DFT results

[r2SCAN] PdV2O6 (C2/c): highest lattice vibrational frequency = 990 cm⁻¹, highest LO phonon frequency at Γ = 986 cm⁻¹, first moment of the normalized phonon density of states = 398 cm⁻¹, θ_D (from mean phonon frequency) = 763 K, max. phononic bandgap width = 53 cm⁻¹, ZPE = 74.0 meV/atom
[r2SCAN] TaVC2 (R-3m): highest lattice vibrational frequency = 715 cm⁻¹, first moment of the normalized phonon density of states = 398 cm⁻¹, θ_D (from mean phonon frequency) = 763 K, max. phononic bandgap width = 223 cm⁻¹, ZPE = 74.0 meV/atom, c_V(298 K) = 0.281 J/(g K)
[r2SCAN] CaAlF5 (P21/c): highest lattice vibrational frequency = 765 cm⁻¹, highest LO phonon frequency at Γ = 765 cm⁻¹, first moment of the normalized phonon density of states = 325 cm⁻¹, θ_D (from mean phonon frequency) = 623 K, max. phononic bandgap width = 29 cm⁻¹, ZPE = 60.4 meV/atom
[r2SCAN] Sc3PdAu2In3 (P-62m): highest lattice vibrational frequency = 244 cm⁻¹, first moment of the normalized phonon density of states = 133 cm⁻¹, θ_D (from mean phonon frequency) = 256 K, max. phononic bandgap width = 0 cm⁻¹, ZPE = 24.8 meV/atom, c_V(298 K) = 0.220 J/(g K)
[r2SCAN+rVV10] CsNdCdTe3 (Cmcm): highest lattice vibrational frequency = 168 cm⁻¹, highest LO phonon frequency at Γ = 168 cm⁻¹, first moment of the normalized phonon density of states = 88 cm⁻¹, θ_D (from mean phonon frequency) = 168 K, max. phononic bandgap width = 0 cm⁻¹, ZPE = 16.3 meV/atom
[r2SCAN] CrAsSe (P213): highest lattice vibrational frequency = 273 cm⁻¹, first moment of the normalized phonon density of states = 189 cm⁻¹, θ_D (from mean phonon frequency) = 363 K, max. phononic bandgap width = 45 cm⁻¹, ZPE = 35.1 meV/atom, c_V(298 K) = 0.337 J/(g K)
[r2SCAN] Ba3Ho2Cu2PtO10 (C2/m): highest lattice vibrational frequency = 653 cm⁻¹, highest LO phonon frequency at Γ = 641 cm⁻¹, first moment of the normalized phonon density of states = 286 cm⁻¹, θ_D (from mean phonon frequency) = 549 K, max. phononic bandgap width = 0 cm⁻¹, ZPE = 53.2 meV/atom
[r2SCAN] Ag2MnGeS4 (I-4): highest lattice vibrational frequency = 394 cm⁻¹, highest LO phonon frequency at Γ = 392 cm⁻¹, first moment of the normalized phonon density of states = 187 cm⁻¹, θ_D (from mean phonon frequency) = 359 K, max. phononic bandgap width = 42 cm⁻¹, ZPE = 34.8 meV/atom
[r2SCAN+rVV10] C8H4KNO2 (P21/c): highest lattice vibrational frequency = 3180 cm⁻¹, first moment of the normalized phonon density of states = 964 cm⁻¹, θ_D (from mean phonon frequency) = 1849 K, max. phononic bandgap width = 1425 cm⁻¹, ZPE = 179.2 meV/atom, c_V(298 K) = 0.915 J/(g K)
[r2SCAN] La3NS3 (Pnma): highest lattice vibrational frequency = 513 cm⁻¹, highest LO phonon frequency at Γ = 513 cm⁻¹, first moment of the normalized phonon density of states = 194 cm⁻¹, θ_D (from mean phonon frequency) = 372 K, max. phononic bandgap width = 44 cm⁻¹, ZPE = 36.1 meV/atom
[r2SCAN] KCrP2S7 (C2): highest lattice vibrational frequency = 630 cm⁻¹, highest LO phonon frequency at Γ = 620 cm⁻¹, first moment of the normalized phonon density of states = 257 cm⁻¹, θ_D (from mean phonon frequency) = 493 K, max. phononic bandgap width = 61 cm⁻¹, ZPE = 47.8 meV/atom
[r2SCAN+rVV10] Zr2Se3S (Pmn21): highest lattice vibrational frequency = 311 cm⁻¹, first moment of the normalized phonon density of states = 165 cm⁻¹, θ_D (from mean phonon frequency) = 317 K, max. phononic bandgap width = 0 cm⁻¹, ZPE = 30.8 meV/atom, c_V(298 K) = 0.312 J/(g K)
[r2SCAN] LiInRh4O8 (F-43m): highest lattice vibrational frequency = 631 cm⁻¹, highest LO phonon frequency at Γ = 630 cm⁻¹, first moment of the normalized phonon density of states = 386 cm⁻¹, θ_D (from mean phonon frequency) = 741 K, max. phononic bandgap width = 44 cm⁻¹, ZPE = 71.9 meV/atom
[r2SCAN+U] Ni2Te3O8 (C2/c): highest lattice vibrational frequency = 762 cm⁻¹, highest LO phonon frequency at Γ = 762 cm⁻¹, first moment of the normalized phonon density of states = 342 cm⁻¹, θ_D (from mean phonon frequency) = 656 K, max. phononic bandgap width = 33 cm⁻¹, ZPE = 63.6 meV/atom
[r2SCAN] ErBi2O4Br (P4/mmm): highest lattice vibrational frequency = 590 cm⁻¹, first moment of the normalized phonon density of states = 254 cm⁻¹, θ_D (from mean phonon frequency) = 486 K, max. phononic bandgap width = 0 cm⁻¹, ZPE = 47.2 meV/atom, c_V(298 K) = 0.234 J/(g K)
[r2SCAN] La2InGe2 (P4/mbm): highest lattice vibrational frequency = 217 cm⁻¹, first moment of the normalized phonon density of states = 108 cm⁻¹, θ_D (from mean phonon frequency) = 208 K, max. phononic bandgap width = 35 cm⁻¹, ZPE = 20.2 meV/atom, c_V(298 K) = 0.226 J/(g K)